DFT results

Within GGA-PBEsol, Pt$_2$Nb in P6/mmm (at 12 GPa) (remark: without LO-TO splitting) is found to have a top optical phonon of 209 cm-1.
Lu$_4$S$_3$O$_4$ in Amm2 was studied in MACE-MPA-0+D3(BJ) (machine-learned potential), where its energy of formation equals -3.12 eV/atom.
AlNi$_2$Mg in P4/mmm (+1.5% uniaxial strain along [110]) was studied in AM05, where its lowest optical phonon at the zone centre (negative if imaginary) equals 170.1 cm⁻¹.
Within HISS, NiZrTi$_2$ in P4/mmm is found to have a volume of 16.5 Å³/atom.
ZnMg$_3$O$_4$ in Imm2 (at 8 GPa) was studied in GGA-PBEsol (remark: without LO-TO splitting), where its top optical phonon equals 589 cm-1.
Within SevenNet-l3i5+D3(BJ) (machine-learned potential), Ga$_2$In$_2$Se$_3$Te in R3m is found to have a bulk modulus of 27 GPa.
Within r²SCAN+rVV10, TaSnS$_3$Se in P3m1 is found to have a density of 5.958 g/cm³, a mean distance to the nearest neighbour of 2.543 Å, a lattice constant a of 3.562 Å, a lattice constant c of 12.04 Å and a mean distance from the Sn site to its 6 nearest neighbours of 2.595 Å.
Within GGA-PBEsol, RuMgO$_4$F in C2/m (remark: without LO-TO splitting) is found to have a top optical phonon of 933 cm-1.
Sc3Al2N5 in R-3m (+1% biaxial strain in the (0001) plane) was studied in r²SCAN (remark: without LO-TO splitting), where its top optical phonon equals 742 cm-1.
Within LDA, Al$_2$LuSi$_2$ in P$\bar{3}$m1 (-1.6% biaxial strain in the (0001) plane) is found to have a density of states within about 0.2 eV of the Fermi level of 0.332 states/eV per atom.
In6AlAs6Sb in R3m (on the lattice of In6AlP6Sb) was studied in r²SCAN, where its lowest optical phonon at the zone centre (negative if imaginary) equals 20.29 cm⁻¹.
Within MS0, LaRh2Si2P in I4/mmm is found to have a density of states within about 0.2 eV of the Fermi level of 0.402 states/eV per atom.
ScK$_2$CsP$_2$O$_8$ in P$\bar{3}$m1 (+2.4% uniaxial strain along [11-20]) was studied in HSE, where its calculated smallest direct gap equals 6.119 eV, its energy relative to the unstrained cell equals 3.363 meV/atom and its uniaxial stress, positive in tension equals 3.014 GPa.
cadmium diarsenide in I4$_1$22 (-2.4% uniaxial strain along [110], other dimensions held) was studied in GLLB-SC, where its calculated band gap equals 0.46 eV. Experiment gives unstrained CdAs2 (tetragonal, I4122) a band gap of 1.0 eV.
In$_4$GaAsN$_4$ in Cm was studied in PET-OMat-S (machine-learned potential), where its volume equals 17.2 Å³/atom.
Within GGA-PBEsol, WAs in P4/nmm is found to have an elastic constant C13 of 123.0 GPa, an elastic constant C33 of 281.9 GPa, an elastic constant C44 of 82.38 GPa, a Poisson's ratio (Hill average) of 0.270, a longitudinal speed of sound in a polycrystal of 5.035 km/s and a transverse speed of sound in a polycrystal of 2.828 km/s.
orthorhombic IrV was studied in RPA@r²SCAN (remark: doubtful: it includes the strain energy of another functional's geometry), where its energy of formation equals -0.59 eV/atom.
Within r²SCAN, Al$_3$Pt$_5$ in Cmmm is found to have a density of states within about 0.2 eV of the Fermi level of 0.292 states/eV per atom.
Within GGA-PBEsol, Ir$_3$W in Pm$\bar{3}$m is found to have a bulk modulus of 385 GPa.
Al$_2$Co$_2$Ge in P$\bar{3}$m1 was studied in HSE, where its elastic constant C33 equals 314.6 GPa, its elastic constant C44 equals 106.2 GPa, its Poisson's ratio (Hill average) equals 0.254, its longitudinal speed of sound in a polycrystal equals 6.992 km/s, its transverse speed of sound in a polycrystal equals 4.017 km/s and its elastic Debye temperature equals 564.3 K.
Within GGA-PBEsol, GdSnN in P4/nmm is found to have a lattice constant a of 4.050 Å, a lattice constant c of 7.756 Å, a density of 7.571 g/cm³, a mean distance to the nearest neighbour of 2.535 Å, a shortest distance from Sn to its first shell of neighbours of 3.127 Å and a longest distance from Sn to its first shell of neighbours of 3.127 Å.
Within LDA, dimanganese nitride in P6$_3$/mmc is found to have a volume of 8.3 Å³/atom.
Within MACE-MPA-0 (machine-learned potential), SnSi$_2$O$_6$ in Ima2 (remark: doubtful: the cell and its end members may not have kept one structure) is found to have an energy of mixing from SiO2 and SnO2 in the Ibam structure of 32.92 meV/atom.
CuY$_2$Te in R3m (on the lattice of Y2PdTe) was studied in r²SCAN+SOC, where its density of states within about 0.2 eV of the Fermi level equals 0.757 states/eV per atom and its mean Fermi velocity equals 2.941 10⁵ m/s.
Within HISS, B$_2$PAs in I$\bar{4}$2d (-1.5% uniaxial strain along [110]) is found to have a calculated smallest direct gap of 2.297 eV.
Ca3PbS4 in P4/mmm was studied in MS1, where its calculated band gap equals 1.41 eV.
Within HSE12, Rh2B in Pnnm is found to have a calculated band gap of 0.00 eV.
Mo$_5$W$_3$ in P4/mmm was studied in HSE, where its lowest optical phonon at the zone centre (negative if imaginary) equals 77.07 cm⁻¹.
Zn$_3$CdO$_4$ in R$\bar{3}$m was studied in GGA-PBEsol, where its volume equals 10.4 Å³/atom.
Within r²SCAN0, Al$_3$AsSb$_2$ in P3m1 (at 2 GPa) is found to have a calculated smallest direct gap of 2.006 eV.
Within r²SCAN, ZrHf$_3$O$_8$ in P1 is found to have a mean electronic relative permittivity of 4.787 and a long-wavelength refractive index (mean over directions) of 2.188.
RuSr$_2$N$_2$ in I4/mmm was studied in r²SCAN, where its energy of formation equals -0.65 eV/atom.